Simulation summary

We ran DD-PBE0 on HSE06 geometries on interstitial Co in monoclinic HfO2 in P21/c (charge 0, spin 1/2, about C1 symmetry, nucleus: Hf with 7 O at 2.06 to 2.28 Å and 1 Co at 2.71 Å, 2.71 Å from the atom with the most spin) (remark: hardly checked against measurements for such a metal; the orbital term is left out, and may be large; the isotropic part lacks core polarization) and found that its isotropic ¹⁷⁷Hf hyperfine coupling a is -5.18 MHz and its axial ¹⁷⁷Hf hyperfine coupling b (A∥ = a + 2b) is -4.19 MHz.
We ran r²SCAN on HSE06 geometries on a vacancy of O in HfZrO4 in Pc (polar orthorhombic phase, Hf and Zr in alternate (001) planes, charge +1, spin 1/2, on the O site with 1 Hf and 2 Zr at a mean 2.11 Å, about C1 symmetry, nucleus: Hf with 6 O at 2.03 to 2.18 Å, 3.92 Å from the atom with the most spin) (remark: the isotropic part lacks core polarization) and found that its isotropic ¹⁷⁷Hf hyperfine coupling a is 88.7 MHz and its axial ¹⁷⁷Hf hyperfine coupling b (A∥ = a + 2b) is 7.16 MHz.
When the (v<sub>O</sub> + H<sub>i</sub>) complex in HfSiO<sub>4</sub> in #141 (charge -2, spin 1/2, about C1 symmetry, nucleus: Hf with 1 H at 1.86 Å and 6 O at 2.20 to 2.64 Å, with the most spin) is calculated with PBEsol on HSE06 geometries (remark: hardly checked against measurements for such a metal; the orbital term is left out, and may be large; the isotropic part lacks core polarization), the isotropic ¹⁷⁷Hf hyperfine coupling a is -23.2 MHz and the axial ¹⁷⁷Hf hyperfine coupling b (A∥ = a + 2b) is -9.37 MHz.